Computed values

Calculations on CdAg4Cr3O8 [R-3m, No. 166] with PBE+U yield a formation energy of -1.32 eV/atom.

With rev-vdW-DF2, we obtain for ReVS2Te2 [P-6m2, No. 187] (on the lattice of NbReS2Te2) a mean distance to the nearest neighbour of 2.551 Å and a mean distance from the V site to its 6 nearest neighbours of 2.674 Å.

With PBE+U, we obtain for V2CoK3O8 [C2/m, No. 12] a volume of 15.3 Å³/atom.

With DFT (r2SCAN), we obtain for VLi8O6 [R-3, No. 148] (remark: doubtful) a density of states within about 0.4 eV of the Fermi level of 0.191 states/eV per atom and a spin polarisation near the Fermi level of 100 %.

Experimentally, MgSnO3 (phase not stated) has an optical gap of 3.38 eV (film, direct allowed, spray-deposited from 1:1 Mg:Sn solution, annealed at 500 C, Tauc plot). Calculations on MgSnO3 [R32] with HSE06+D3(BJ) yield a computed band gap of 4.00 eV.

With DFT (PBEsol), we obtain for ZnCdTe2 [P3m1, No. 156] (+0.8% biaxial strain in the (0001) plane) a lattice constant a of 4.444 Å, a lattice constant c of 14.54 Å, a density of 5.782 g/cm³, a mean distance to the nearest neighbour of 2.693 Å, a shortest distance from Zn to its first shell of neighbours of 2.630 Å and a longest distance from Zn to its first shell of neighbours of 2.688 Å.

Calculations on Sc2YLaO6 [Pm, No. 6] with DFT (PBE) yield an electron effective mass of 1.14 m_e.

Calculations on AuSbO2 [R-3m, No. 166] (at 2.5 GPa) with DFT (PBEsol) yield a volume of 16.6 Å³/atom.

Experiment gives unstrained C (phase not stated) a band gap of 5.48 eV (extrapolated to 0 K). With DFT (LDA), we obtain for carbon [R-3m, No. 166] (-0.8% biaxial strain in the (0001) plane) a computed band gap of 0.00 eV.

Calculations on Cd3CSe [Pmmm] with DFT (LDA) yield a volume of 20.2 Å³/atom.

With vdW-DF-C09, we obtain for MnP-type nickel monogermanide a density of states within about 0.2 eV of the Fermi level of 0.311 states/eV per atom.

Calculations on VBiN2F2 [Cmmm, No. 65] with DFT (PBEsol) yield a computed band gap of 0.00 eV.